Calculated properties

Crystal; Case; Theory; Remark; Result
clean (110)-oriented RuAl surface; Ru atom (bonded to 7 C, and to 2 Al and Ru of the surface) of intact adsorbed (2,4-dimethylpentadienyl)(ethylcyclopentadienyl)ruthenium, adsorption density 1.00 nm⁻²; r²SCAN ΔSCF on r²SCAN+rVV10 geometries; "not checked against measurements; partly dissociated, with a bond stretched by over 18%; less sure for a transition metal in a compound"; "core-level Ru 3d5/2 binding-energy shift (relative to Ru bonded to 10 C in gaseous Ru(EtCp)(dmpd), after adding the adsorbate-free surface's work function) -1.01 eV; initial-state part of the Ru 3d5/2 shift (relative to Ru bonded to 10 C in gaseous Ru(EtCp)(dmpd), after adding the adsorbate-free surface's work function) 1.84 eV; final-state (screening) part of the Ru 3d5/2 shift (relative to Ru bonded to 10 C in gaseous Ru(EtCp)(dmpd), after adding the adsorbate-free surface's work function) -2.85 eV"
hydroxyl-covered monoclinic HfO₂(1̄11) with OH densities of 2.3 nm⁻² (terminal) and 2.3 nm⁻² (bridging); Ru atom (bonded to 8 C) of intact adsorbed RuCpEt(CO)2, adsorption density 0.76 nm⁻²; PBEsol ΔSCF on r²SCAN+rVV10 geometries; "not checked against measurements; less sure for a transition metal in a compound"; core-level Ru 3d5/2 binding-energy shift (relative to Ru bonded to 8 C in gaseous RuCpEt(CO)2) -0.07 eV
hydroxylated α-Al₂O₃(0001) slab carrying 15.3 bridging OH groups per square nanometer of surface; "Ru atom (in a molecule with no bond to the surface; bonded to 10 C) of intact adsorbed (benzene)(1,3-cyclohexadiene)ruthenium, adsorption density 0.73 nm⁻²"; PBEsol ΔSCF on r²SCAN+rVV10 geometries; "not checked against measurements; less sure for a transition metal in a compound"; core-level Ru 3d5/2 binding-energy shift (relative to Ru bonded to 10 C in gaseous Ru(C6H6)(chd)) -0.94 eV